Calculations on the (1 0 1) surface plane of Cs2IrCl4Br2 [I4/mmm] (film thickness 11.9 Å) with r²SCAN yield an ionization potential of 5.76 eV. With GGA-PBEsol, we obtain for the (1 0 0) surface plane of CsCu5Se3 [Pmma] (film thickness 5.0 Å) an ionization potential of 3.90 eV. With r2SCAN+rVV10, we obtain for the (0 1 0) surface plane of Pb2SnSe3 [Cmmm] (film thickness 9.1 Å) an ionization potential of 4.21 eV. Calculations on a (110) slab of Ba2AuP (thickness ≈ 8 Å, indices referred to the ordered cell, Sb substituted for the outermost P) with HSE yield an ionization potential of 3.17 eV. With rVV10, we obtain for a sheet of NiCO5 [P1] (1 layer) (remark: doubtful: the run may have ended in a false, metastable or unconverged electronic or spin state) an ionization potential of 6.95 eV. Calculations on the (0 0 1) surface plane of NaAsS2 [C2/c] (film thickness 5.5 Å) with GGA-PBEsol yield an ionization potential of 5.29 eV. With rMS-RPBEl, we obtain for a 2D sheet of In2Ga4Te3Se3 [Cm] (number of layers: 1) (remark: doubtful) an ionization potential of 5.32 eV. With HSEsol, we obtain for a 2D sheet of YFBr2 [Immm] (number of layers: 2) an ionization potential of 8.31 eV. Calculations on the (1 0 0) surface plane of Mg2CdZn2Te5 [I-4m2] (film thickness 8.9 Å) with AM05 yield an ionization potential of 5.32 eV. Calculations on a sheet of Ca2MnI6 with DFT-LDA yield an ionization potential of 6.40 eV. With DFT-LDA, we obtain for the (11-20) surface of Zn5S2SeTe2 [R3m] (6.0 Å film) an ionization potential of 5.76 eV. With SG4, we obtain for the (0 1 0) surface plane of Cs2BaI4 [C2/m] (film thickness 10.2 Å) an ionization potential of 5.48 eV. When InSb (F-43m) is measured, the ionisation energy is 4.8 eV (photoemission threshold). With GAM, we obtain for the (100) surface of InSb [P42/mnm] (11.9 Å film) an ionization potential of 4.56 eV. With HSE, we obtain for the (0001) surface of RbMo3Se3 [P63/m] (4.5 Å film) an ionization potential of 4.62 eV. With GGA-PBEsol, we obtain for the (1 0 0) surface plane of MgHg4SeTe4 [Imm2] (film thickness 9.1 Å) an ionization potential of 5.02 eV. Calculations on the (10-10) surface plane of CsInBr3 [R-3] (film thickness 4.7 Å) with GAM yield an ionization potential of 5.15 eV.